HSE06 run on tetragonal ordered Mg0.5Cd0.5Te in P-4m2, biaxial ε∥ = +1.5%, (001) plane finished: calculated minimum direct band gap = 2.226 eV
HSE06 run on tetragonal ZnSr4 in I4/m finished: electronic DOS in a window of about ±0.2 eV centered on the Fermi energy = 1.048 states/eV per atom
G0W0+BSE run on trigonal GeSi5C6 in P3m1, at the lattice parameters of SnSi5C6 finished: BSE refractive index at 589 nm = 2.666
r2SCAN run on cubic Fe4TiSc in F-43m (remark: doubtful) finished: magnetization M = 1.14 μ_B/atom
r²SCAN+rVV10 run on triclinic ReCaBr5Cl in P1 (remark: not the ground state) finished: formation enthalpy = -1.39 eV per atom
PBEsol run on Mg2STe in R-3m (remark: without LO-TO splitting) finished: highest optical phonon frequency at Γ = 321 cm⁻¹
PET-OMAD-S (machine-learned potential) run on Sr2STe in R-3m finished: elastic stiffness coefficient c44 = 35.49 GPa, Poisson's ratio (Voigt–Reuss–Hill average) = 0.248, longitudinal sound speed in the polycrystalline material = 4.237 km/s, transverse acoustic velocity vT in polycrystalline form = 2.454 km/s, Debye temperature ΘD from the average sound velocity = 258.1 K
optB88-vdW run on Rb2PdF3I in Amm2 finished: electron effective mass m* = 0.98 mₑ
PBEsol run on Pd5Ga in P-62m (remark: without LO-TO splitting) finished: highest optical phonon frequency at Γ = 228 cm⁻¹
LDA run on rhombohedral SnIn2CdO6 in R-3 finished: cell volume per atom = 12.9 A^3/atom
r2SCAN run on orthorhombic ordered Hf0.5Ti0.5B2 in Pmmm finished: EPC constant λ = 0.120, mean free path of electrons at 300 K = 38.31 nm
AM05 run on monoclinic Zn5CdSSe5 in Cm finished: formation enthalpy = -0.65 eV per atom